Computed values

In4IrNiSr2 (Amm2) | DFT-r2SCAN | absorption of a small sphere in water (400 to 700 nm): 20 μm²/μm³ | absorption of a small sphere in water (700 to 1350 nm): 6.3 μm²/μm³
SrBiC2O6 (C2/c) | DFT-r2SCAN | colour CIELAB (L*): 67 | colour CIELAB (a*): -11 | colour CIELAB (b*): 37 | colour CIELAB (C*): 39
PaNiZn2O6 (C2/c) | r2SCAN+U | states at the Fermi level: 0.061 per eV per atom
ZnNi8 (I4/mmm) | DFT-r2SCAN | colour CIELAB (L*): 85 | colour CIELAB (a*): -1 | colour CIELAB (b*): 3 | colour CIELAB (C*): 3
Au2PtCoLa6 (P2_1/c) | DFT-r2SCAN | mean Bader charge (La): 1.21 e | mean Bader charge (Co): -1.66 e | mean Bader charge (Pt): -1.86 e | mean Bader charge (Au): -1.87 e
sodium trihydrogen selenite (P2_1/c) | r2SCAN + SOC | r2SCAN gap with the coupling: 4.75 eV; vs experiment: optical gap = 4.9 eV (single crystal, 298 K, approximate value, optical absorption edge)
LaBi5 (Cmmm) | r2SCAN+rVV10 | interband ε2 (0.5 eV): 90 | interband ε2 (0.75 eV): 90 | interband ε2 (1 eV): 66 | interband ε2 (1.25 eV): 49 | interband ε2 (1.5 eV): 38 | interband ε2 (2 eV): 25
LaZrNi2P2 (P-3m1) | DFT-r2SCAN | shear modulus: 74.0 GPa | Young's modulus: 190 GPa | Poisson ratio: 0.28 | density: 6.71 g/cm³ | hydrostatic bulk modulus: 142 GPa | universal anisotropy index: 0.09